At the hybrid DFT (HSE06) level, Y4InS3 [I4/mmm] shows a Debye temperature from elastic wave velocities of 360.9 K.
According to hybrid DFT (HSE06), BeZn2Te2Se [Cm] has a Debye temperature from elastic wave velocities of 267.9 K.
At the PET-OMAD-S (machine-learned potential) level, orthorhombic As2GaIn4P3 [Imm2, #44] shows a Debye temperature from elastic wave velocities of 272.7 K.
According to DFT (PBEsol), monoclinic BaCaPbSe4Sr [P2/m, #10] has a Debye temperature from elastic wave velocities of 236.7 K.
According to DFT (PBEsol), orthorhombic ordered BaSe0.25Te0.75 [Cmmm, #65] has a Debye temperature from elastic wave velocities of 183.7 K.
According to DFT (PBEsol), orthorhombic ordered Ga0.5Al0.5Sb [Pca2_1, #29] has a Debye temperature from elastic wave velocities of 261.4 K.
According to hybrid DFT (HSE06), tetragonal ordered MgSe0.5S0.5 [P-4m2, #115] has a Debye temperature from elastic wave velocities of 306.7 K.
At the DFT (PBEsol) level, triclinic intermetallic V2Mo13 [P-1, #2] shows a Debye temperature from elastic wave velocities of 463.0 K.
At the DFT (PBEsol) level, hexagonal magnesium lutetium boride MgLu2B6 [P6/mmm, #191] shows a Debye temperature from elastic wave velocities of 694.2 K.
At the DFT (r2SCAN) level, orthorhombic intermetallic Ti3V2Al [Cmmm, #65] shows a Debye temperature from elastic wave velocities of 369.1 K.
At the MACE-MPA-0 (machine-learned potential) level, monoclinic AsGa3InN3 [Cm, #8] shows a Debye temperature from elastic wave velocities of 342.7 K.
According to DFT (PBEsol), trigonal cadmium mercury selenide Cd5HgSe6 [P31m, #157] has a Debye temperature from elastic wave velocities of 171.4 K.
At the DFT (PBEsol) level, orthorhombic intermetallic Fe2Ni3Al3 [Amm2, #38] shows a Debye temperature from elastic wave velocities of 442.2 K.
According to DFT (PBEsol), monoclinic intermetallic Ba2Zn2Al [C2/m, #12] has a Debye temperature from elastic wave velocities of 172.3 K.
According to DFT (PBEsol), rhombohedral LaSSeY [R3m, #160] has a Debye temperature from elastic wave velocities of 302.5 K.
At the DFT (PBEsol) level, monoclinic Hg2S3SeZn2 [Pm, #6] shows a Debye temperature from elastic wave velocities of 218.5 K.
At the DFT (PBEsol) level, orthorhombic intermetallic HfPtPd2 [Cmcm, #63] shows a Debye temperature from elastic wave velocities of 319.6 K.
At the DFT (PBEsol) level, hexagonal lanthanum platinum arsenide LaPtAs [P-6m2, #187] shows a Debye temperature from elastic wave velocities of 247.1 K.
At the DFT (PBEsol) level, Y3Sc2 [C2/c] shows a Debye temperature from elastic wave velocities of 281.6 K.
According to MACE-MPA-0 (machine-learned potential), hexagonal AsCr3Hf3P2 [P-62m, #189] has a Debye temperature from elastic wave velocities of 366.1 K.
At the PET-OMat-S (machine-learned potential) level, orthorhombic Ag2HgS4Si [Pmn2_1, #31] shows a Debye temperature from elastic wave velocities of 213.4 K.
At the DFT (r2SCAN) level, monoclinic intermetallic V5Au [P2/m, #10] shows a Debye temperature from elastic wave velocities of 398.9 K.
At the SevenNet-0 (machine-learned potential) level, orthorhombic intermetallic MgRh2In [Cmcm, #63] shows a Debye temperature from elastic wave velocities of 299.1 K.
According to DFT (PBEsol), monoclinic Mg2S3TeZn2 [Cm, #8] has a Debye temperature from elastic wave velocities of 285.8 K.